Pm2O3 (C2/m): theory against experiment

Density
- expt.: 7.354 g/cm³ (monoclinic)
- calculated, r2SCAN: 7.34 g/cm³
- calculated, PBEsol: 7.46 g/cm³